First-principles data

When the Li_i defect in CdSO4·H2O (P21/c, monoclinic) (in the growth environment that most promotes this defect) is calculated with r2SCAN with HSE06 band edges (remark: further charges may be stable), the E_form at the VBM (q = +1) is -2.12 eV, the E_form at the VBM (q = 0) is 2.36 eV and the E_form at the VBM (q = -1) is 8.34 eV.
We ran r2SCAN with HSE06 band edges on Ag vacancy in rhombohedral AgBiSe2 (R-3m) (in the growth that favours it most) and found that its E_form at the VBM (q = 0) is 0.21 eV and its E_form at the VBM (q = -1) is 0.21 eV.
We ran r2SCAN with HSE06 band edges on the S_F defect in MgAu2F8 (P21/c, monoclinic) (at (0.43, 0.7, 0.28), Wyckoff 4e, for the growth condition that minimizes the defect's E_f) and found that its E_form at the VBM (q = +1) is 3.51 eV, its E_form at the VBM (q = 0) is 5.26 eV and its E_form at the VBM (q = -1) is 8.84 eV.
When the Cd_i defect in HgCd3Te4 (I-42m, tetragonal) (in the growth environment that most promotes this defect) is calculated with r2SCAN+rVV10 with HSE06 band edges (remark: further charges may be stable), the E_form at the VBM (q = +2) is 0.12 eV, the E_form at the VBM (q = +1) is 1.24 eV and the E_form at the VBM (q = 0) is 2.38 eV.
When In vacancy in AgHg2InSe4 (Cm) (in the growth that favours it most) is calculated with r2SCAN+rVV10 with HSE06 band edges, the E_form at the VBM (q = +1) is 1.05 eV, the E_form at the VBM (q = 0) is 1.27 eV and the E_form at the VBM (q = -1) is 1.74 eV.
When the H_i defect in moissanite-6H (SiC) (in the growth environment that most promotes this defect) is calculated with r2SCAN with HSE06 band edges, the E_form at the VBM (q = +1) is 1.31 eV, the E_form at the VBM (q = 0) is 3.68 eV and the E_form at the VBM (q = -1) is 4.91 eV.
When Zn vacancy in Dy2ZnS4 (Pnma) (in the growth that favours it most) is calculated with r2SCAN with HSE06 band edges, the E_form at the VBM (q = -2) is 4.03 eV.
When the Li_Zn defect in Cu2ZnIn2S5 (Cm, monoclinic) (in the growth environment that most promotes this defect) is calculated with r2SCAN with HSE06 band edges, the E_form at the VBM (q = 0) is 0.12 eV and the E_form at the VBM (q = -1) is 0.65 eV.